a-InGaZnO (In:Ga:Zn = 2:1:1), In atom (neighbours O at 2.04, 2.13, 2.22, 2.25 and 2.34 Å; nearest metal Zn at 3.11 Å; 4.52 Å from the defect) at an O vacancy (charge +1; the missing O was bonded to 2 In and 2 Zn; nearest metals Zn at 1.8 Å, Zn at 1.9 Å, In at 2.0 Å, In at 2.4 Å and Ga at 3.7 Å) / LAK on r²SCAN geometries (remark: a learned potential made the glass; it may ionize in a larger cell; this form is never the stable one in HSE06) / l = 0 component of the spin population in the atom's PAW augmentation sphere 0.010 electrons / p-orbital spin population in the atom's PAW sphere 0.005 electrons / local d spin magnetization in the PAW sphere 0.001 electrons
Mg single atom on a free-standing 1H-TaS2 monolayer with a single O-for-S substitution in the top S layer / RPBE on rev-vdW-DF2 geometries (remark: the same calculation in r2SCAN+rVV10 missed its lab check) / maximum binding energy over all sites, relative to the free atom (positive = bound) 2.40 eV / transition-state energy relative to the isolated atom, for passage through the sheet 1.00 eV / energy relative to an adatom on the pristine sheet at its deepest site -0.35 eV / energy of the penetration transition state referenced to the adatom on the pristine sheet 3.05 eV
reaction between HCl and Y(OH)2(OHf(OH)3)(H2O) in water yielding HfCl(OH)3 and Y(OH)3(H2O), undissociated molecules at 1 mol/L in pure water, no explicit solvent / r²SCAN-D4/SMD//B3LYP-D4 (remark: checked against only a few measurements) / Gibbs free energy of reaction at 25 °C -28.4 kJ mol⁻¹
rock-salt MgO supercell with 2 of its 16 Mg atoms replaced by Be, one quasi-random cell, (001) film at 0% biaxial strain, space group Cm, pseudocubic axes a ≤ b / PBEsol (remark: the same calculation in PBEsol on the r2SCAN+rVV10 structure missed its lab check) / a-axis high-frequency permittivity ε∞ 3.20 / ε∞ along b 3.22 / ε∞ along c 3.20
W (110), bare, reaction Hf(NMe2)4 → C8H23HfN4* + H* (by C-H scission; Hf(NMe2)4 = tetrakis(dimethylamido)hafnium) at a full inhibitor layer of ethanethiol (bound by EtSH → C2H5S* + ½ H2; 6.1 per nm²), less one molecule per cell,, 1.48 nm² cell, gas at 10 Pa / transition-state theory on optB88-vdW//r²SCAN+rVV10 (remark: not checked against measurements; the inhibitors move aside, over an unknown barrier; with estimated vibrations) / Arrhenius activation energy Ea with the adsorbed state as initial state, T = 250 °C 0.82 eV / log10 of the forward rate constant from the adsorbed state (s⁻¹) at 250 °C 0.6 / log10 of the back-reaction rate constant in s⁻¹ at 250 °C 3.9 / log10 of the probability of reaction per gas-surface collision at 250 °C -12.7
tetragonal (P42/nmc) ZrO2 with Nd on 12.5% of the cation sites and compensating vacancies on 3.12% of the O sites, stress-free, one quasi-random Zr28Nd4O62 cell / r²SCAN+rVV10 (remark: not checked against measurements) / smallest of the three pseudocubic lattice parameters 5.147 Å / intermediate pseudocubic lattice constant 5.150 Å / longest cell edge in the pseudocubic setting 5.189 Å
amorphous In-Ga-Zn oxide (In:Ga:Zn = 10:1:1), In atom (bonded to 6 O; 2.96 Å from the defect) at interstitial H (charge -1; as H on metal; nearest metals In at 2.0 Å, In at 2.0 Å, In at 2.5 Å, In at 3.0 Å and Zn at 3.1 Å) / r2SCAN (remark: such values missed their lab check, which had only other elements; a learned potential made the glass; usually not the lowest form at this charge) / C_Q (e²qQ/h) of ¹¹⁵In -135 MHz / electric-field-gradient (EFG) asymmetry η 0.86
EtOH adsorbed on TiN(111), with a full layer of NH in the places of the next N, coverage 1.08 per nm², intact / r²SCAN+rVV10 (remark: an idealized termination) / Bader net charge on the adsorbed molecule or its fragments -0.03 e / adsorbate-induced work-function shift, Δφ 0.36 eV
clean (110) surface of InP following HBr adsorption to a coverage of 0.7 molecules/nm², 1.47 nm² cell / r²SCAN+rVV10 / q_Br from Bader charge analysis, averaged over added Br with 1 In in the first coordination shell -0.58 e / mean Br-In bond distance for added Br coordinated to 1 In 2.518 Å
amorphous In-Ga-Zn oxide (In:Ga:Zn = 1:1:2), Zn atom (bonded to 3 O and 1 H; to 4 O without the defect; 1.82 Å from the defect) at an O vacancy holding one H (charge -1; as H on metal; the missing O was bonded to 1 In, 1 Ga and 2 Zn; nearest metals Zn at 2.0 Å, Ga at 2.0 Å, In at 2.1 Å, Zn at 2.3 Å and Zn at 3.4 Å) / r2SCAN (remark: not checked against measurements; a learned potential made the glass; it may ionize in a larger cell; metals trap two of the electrons, and in HSE06 such forms are almost never as stable as charge +1; without the cell's charged background, about 0.2 eV higher per unit of positive charge; with the core hole its sign may differ) / initial-state Zn 1s binding energy relative to the average for zinc in the defect-free film 0.51 eV / initial-state zinc 1s core-electron binding energy minus that of the same atom without the defect 0.52 eV
a bilayer of WSSe (S-W-Se from the bottom) on WSe2 in AbA BaB stacking, sites lettered from the bottom, anions in capitals, strained to a common lattice / HSE06 on r²SCAN+rVV10 geometries (remark: not checked against measurements) / theoretical electronic band gap 1.30 eV
amorphous SiO2 with 4.1×10¹⁴ OH/cm², reaction O-H* + benzaldehyde → O-(benzaldehyde·H)*, 1.45 nm² cell, gas at 10 Pa / transition-state theory on HSE06-D3(BJ)//r²SCAN+rVV10 (remark: r2SCAN+rVV10 missed its lab check on sticking probabilities; one patch of a glass that a learned potential made; the product can fall back, so it assumes a further step that takes 1 s; the slab has a lower form) / log10 of the net turnover frequency in s⁻¹ at 150 °C, neglecting competing reactions -5.9 / log10 of the net turnover frequency in s⁻¹ at 250 °C, neglecting competing reactions -6.2 / log10 of the net turnover frequency in s⁻¹ at 350 °C, neglecting competing reactions -7.6 / log10 of the net turnover frequency in s⁻¹ at 450 °C, neglecting competing reactions -8.7
substrate-free ZrO2 film with a thickness of 6 cation layers, cut parallel to the (001) plane of the polar Pca21 crystal, polar axis c, with 4 H2O taken up on each face and 1 × (H⁺ taken off on the positive face and H⁺ added on the negative face) per 27 Å² cell / r²SCAN+rVV10 (remark: not checked against measurements) / avg. O bond length (O CN = 2, positive polar face) 2.02 Å / mean Bader charge of 2-coordinate oxygen at the positively polarised face -1.29 e / avg. OH–cation bond length (CN 2, positive polar face) 2.19 Å / avg. Bader partial charge of OH (bound to 2 cations, positive polar surface) -0.69 e / mean Bader charge of H2O bound to no cations (at the polarization's positive face) 0.00 e
free-standing (110) film of 3 cation layers cut from zinc blende (F-43m) GaN, indexed on a 4.5 × 4.5 × 4.5 Å cell, bare / LDA on r²SCAN+rVV10 geometries (remark: not checked against measurements) / specific surface energy (mean of both faces) 2.21 J m⁻² / energy above the bulk wurtzite phase (P63mc) 1327.9 meV per cation / energy of the crystal that it was cut from relative to the bulk wurtzite (P63mc) phase 11.4 meV per cation / magnitude of the vacuum-level step across the film 0.00 eV
Ru (0001), bare, tricarbonyl(1,3-cyclohexadiene)ruthenium adsorbed on a full inhibitor layer of butanethiol (bound by BuSH → C4H9S* + ½ H2; 5.7 per nm²), less one molecule per cell,, 1.57 nm² cell, gas at 10 Pa / transition-state theory on optB88-vdW//r²SCAN+rVV10 (remark: not checked against measurements; with estimated vibrations) / log10(θ) at adsorption-desorption equilibrium for the intact molecule, 250 °C, reactions ignored -8.7
bare Ni(111), surface Ni atom (bonded to 12 Ni; 2.0 Å below the surface's top heavy atom; one of 16 alike) / PBEsol ΔSCF on r²SCAN+rVV10 geometries (remark: about the mean of a spin-split line) / EB(Ni 2p3/2) − EB(substrate Ni 2p3/2) -0.05 eV